Simulation summary

formula  symmetry  theory  remark  energy of mixing from TiIr3 and HfIr3 in the Pm-3m structure [meV/atom]
trigonal Hf2TiIr9  P-3m1  rSCAN  doubtful: it includes the strain energy of another functional's geometry  8.545